Computed values

When orthorhombic V6CrRh (#65) is calculated with r2SCAN meta-GGA, the elastic constant (C11) is 338 GPa, the elastic constant (C12) is 95.8 GPa, the elastic constant (C13) is 94.8 GPa, the elastic constant (C22) is 263 GPa, the elastic constant (C23) is 181 GPa and the elastic constant (C33) is 270 GPa.
When triclinic AuNbF10 (#2) is calculated with r2SCAN+rVV10, the elastic constant (C44) is 5.7 GPa, the elastic constant (C55) is 5.3 GPa, the elastic constant (C66) is 10.2 GPa, the elastic constant (C14) is 2.1 GPa, the elastic constant (C15) is 0.3 GPa and the elastic constant (C16) is 0.2 GPa.
When monoclinic La3Sc2Ga4 (#12) is calculated with r2SCAN meta-GGA, the elastic constant (C46) is 2.9 GPa.
We ran r2SCAN meta-GGA on monoclinic Eu2Te4O11 (#15) and found that its elastic constant (C44) is 33.7 GPa, its elastic constant (C55) is 42.2 GPa, its elastic constant (C66) is 46.2 GPa, its elastic constant (C15) is -12.6 GPa, its elastic constant (C25) is -8.3 GPa and its elastic constant (C35) is -18.5 GPa.
When Ca5CrN5 (C2/m) is calculated with r2SCAN meta-GGA, the elastic constant (C11) is 114 GPa, the elastic constant (C12) is 36.5 GPa, the elastic constant (C13) is 28.5 GPa, the elastic constant (C22) is 138 GPa, the elastic constant (C23) is 37.1 GPa and the elastic constant (C33) is 91.1 GPa.
When monoclinic C12H10Li2O6 (#15) is calculated with r2SCAN+rVV10, the elastic constant (C46) is 0.5 GPa.
When orthorhombic Sc2CrSbO8 (#65) is calculated with r2SCAN+U, the elastic constant (C44) is 69.2 GPa, the elastic constant (C55) is 147 GPa and the elastic constant (C66) is 40.6 GPa.
When triclinic BaCrP2O7 (#2) is calculated with r2SCAN+U, the elastic constant (C44) is 26.2 GPa, the elastic constant (C55) is 24.0 GPa, the elastic constant (C66) is 11.7 GPa, the elastic constant (C14) is 2.5 GPa, the elastic constant (C15) is -1.3 GPa and the elastic constant (C16) is -6.1 GPa.
When triclinic C24H24N2O8 (#2) is calculated with r2SCAN+rVV10, the elastic constant (C44) is 3.9 GPa, the elastic constant (C55) is 5.4 GPa, the elastic constant (C66) is 4.1 GPa, the elastic constant (C14) is 0.1 GPa, the elastic constant (C15) is -4.4 GPa and the elastic constant (C16) is -2.6 GPa.
When high-temperature La2WO6 is calculated with r2SCAN meta-GGA, the elastic constant (C11) is 195 GPa, the elastic constant (C12) is 97.1 GPa, the elastic constant (C13) is 84.5 GPa, the elastic constant (C22) is 203 GPa, the elastic constant (C23) is 99.7 GPa and the elastic constant (C33) is 198 GPa.
When tetragonal YTaIr2Al (#119) is calculated with r2SCAN meta-GGA (remark: elastically unstable), the elastic constant (C11) is 160 GPa, the elastic constant (C12) is 184 GPa, the elastic constant (C13) is 150 GPa, the elastic constant (C33) is 250 GPa, the elastic constant (C44) is 28.1 GPa and the elastic constant (C66) is 54.6 GPa.
When rhombohedral MgNiO3 (#148) is calculated with r2SCAN+U, the elastic constant (C15) is 1.4 GPa.
When Na2SnTeO6 (P21/c) is calculated with r2SCAN meta-GGA, the elastic constant (C46) is -1.8 GPa.
When cubic ScWFe4 (#216) is calculated with r2SCAN meta-GGA, the elastic constant (C11) is 267 GPa, the elastic constant (C12) is 111 GPa and the elastic constant (C44) is 100 GPa.
We ran r2SCAN meta-GGA on IrGa2Al (Cmcm) and found that its elastic constant (C11) is 124 GPa, its elastic constant (C12) is 142 GPa, its elastic constant (C13) is 107 GPa, its elastic constant (C22) is 256 GPa, its elastic constant (C23) is 83.6 GPa and its elastic constant (C33) is 217 GPa.
When cubic NbV2W (#225) is calculated with r2SCAN meta-GGA, the elastic constant (C11) is 318 GPa, the elastic constant (C12) is 168 GPa and the elastic constant (C44) is 16.7 GPa.
We ran r2SCAN+rVV10 on tetragonal Hg2SnSe4 (#82) and found that its elastic constant (C16) is 1.8 GPa.
When cubic Ru2CrSn (#225) is calculated with r2SCAN meta-GGA, the elastic constant (C11) is 360 GPa, the elastic constant (C12) is 150 GPa and the elastic constant (C44) is 147 GPa.
When rhombohedral Ca3SiO5 (R3m) is calculated with r2SCAN meta-GGA, the elastic constant (C11) is 199 GPa, the elastic constant (C12) is 86.9 GPa, the elastic constant (C13) is 60.2 GPa, the elastic constant (C33) is 172 GPa, the elastic constant (C44) is 48.3 GPa and the elastic constant (C14) is -3.4 GPa.
When tetragonal La4GaGe2 (#122) is calculated with r2SCAN meta-GGA, the elastic constant (C11) is 89.6 GPa, the elastic constant (C12) is 29.6 GPa, the elastic constant (C13) is 30.3 GPa, the elastic constant (C33) is 87.3 GPa, the elastic constant (C44) is 19.3 GPa and the elastic constant (C66) is 9.2 GPa.
When monoclinic AsP (#11) is calculated with r2SCAN+rVV10, the elastic constant (C11) is 11.1 GPa, the elastic constant (C12) is 10.6 GPa, the elastic constant (C13) is 12.7 GPa, the elastic constant (C22) is 149 GPa, the elastic constant (C23) is 26.1 GPa and the elastic constant (C33) is 144 GPa.
When monoclinic Sr2ZnInN (#11) is calculated with r2SCAN+rVV10, the elastic constant (C44) is 18.7 GPa, the elastic constant (C55) is 16.2 GPa, the elastic constant (C66) is 22.7 GPa, the elastic constant (C15) is -2.4 GPa, the elastic constant (C25) is -1.6 GPa and the elastic constant (C35) is 9.5 GPa.
When rhombohedral C12H18MoN6O3 (#148) is calculated with r2SCAN+rVV10, the elastic constant (C11) is 24.2 GPa, the elastic constant (C12) is 7.1 GPa, the elastic constant (C13) is 18.1 GPa, the elastic constant (C33) is 32.0 GPa, the elastic constant (C44) is 10.5 GPa and the elastic constant (C14) is 2.5 GPa.
When tetragonal Ti2PtAu (#123) is calculated with r2SCAN meta-GGA, the elastic constant (C11) is 291 GPa, the elastic constant (C12) is 89.1 GPa, the elastic constant (C13) is 140 GPa, the elastic constant (C33) is 271 GPa, the elastic constant (C44) is 99.6 GPa and the elastic constant (C66) is 41.2 GPa.
We ran r2SCAN meta-GGA on monoclinic Sc3Hf2TaN6 (#12) and found that its elastic constant (C46) is 22.5 GPa.
We ran r2SCAN meta-GGA on orthorhombic RaGe6N8 (#44) and found that its elastic constant (C44) is 56.3 GPa, its elastic constant (C55) is 105 GPa and its elastic constant (C66) is 66.0 GPa.
We ran r2SCAN meta-GGA on triclinic Cu3ZnV4O14 (#1) and found that its elastic constant (C44) is 45.2 GPa, its elastic constant (C55) is 47.0 GPa, its elastic constant (C66) is 29.7 GPa, its elastic constant (C14) is -1.4 GPa, its elastic constant (C15) is -9.4 GPa and its elastic constant (C16) is -24.4 GPa.
When orthorhombic RuIr (#51) is calculated with r2SCAN meta-GGA, the elastic constant (C11) is 708 GPa, the elastic constant (C12) is 210 GPa, the elastic constant (C13) is 209 GPa, the elastic constant (C22) is 652 GPa, the elastic constant (C23) is 209 GPa and the elastic constant (C33) is 642 GPa.
We ran r2SCAN meta-GGA on monoclinic Ta2Rh3Pt4 (#12) and found that its elastic constant (C44) is 150 GPa, its elastic constant (C55) is 115 GPa, its elastic constant (C66) is 155 GPa, its elastic constant (C15) is 33.0 GPa, its elastic constant (C25) is -0.5 GPa and its elastic constant (C35) is -40.8 GPa.
When Sc3Ir2Au (P4/mmm) is calculated with r2SCAN meta-GGA, the elastic constant (C11) is 250 GPa, the elastic constant (C12) is 95.2 GPa, the elastic constant (C13) is 117 GPa, the elastic constant (C33) is 205 GPa, the elastic constant (C44) is 69.4 GPa and the elastic constant (C66) is 59.2 GPa.
We ran r2SCAN+rVV10 on C5H8FNO2 (P212121) and found that its elastic constant (C44) is 11.5 GPa, its elastic constant (C55) is 22.0 GPa and its elastic constant (C66) is 10.5 GPa.
We ran r2SCAN+rVV10 on orthorhombic CH3Cl (#36) and found that its elastic constant (C11) is 19.0 GPa, its elastic constant (C12) is 2.5 GPa, its elastic constant (C13) is 7.5 GPa, its elastic constant (C22) is 20.9 GPa, its elastic constant (C23) is 8.5 GPa and its elastic constant (C33) is 15.7 GPa.